When a pair made of a vanadium-for-Si substitution and a Cl-for-C substitution in 4H-SiC (4H polytype, charge 0, spin 1, on the quasi-cubic site of C and the quasi-cubic site of Si, about Cs symmetry, nucleus: C with 4 Si at 1.87 to 1.89 Å, 4.04 Å from the atom with the most spin, mean of 4 alike) is calculated with r2SCAN on HSE06 geometries, the spin-up minus spin-down electron count in the atom's Voronoi cell is 0.007 electrons.

We ran DD-PBE0 on HSE06 geometries on W on Hf's site in HfO2 [Pca21] (charge +1, spin 1/2, about C1 symmetry, nucleus: Hf with 7 O at 2.03 to 2.26 Å, 3.47 Å from the atom with the most spin) (remark: the electron may be partly the host's own) and found that its spin-up minus spin-down electron count in the atom's Voronoi cell is 0.002 electrons.

We ran DD-PBE0 on HSE06 geometries on a pair made of a Li interstitial defect and the vacancy in Si (charge +1, spin 1, about C3v symmetry, nucleus: Si with 3 Si at 2.32 to 2.35 Å and 1 Li at 2.48 Å, with the most spin, mean of 3 alike) and found that its spin-up minus spin-down electron count in the atom's Voronoi cell is 0.316 electrons.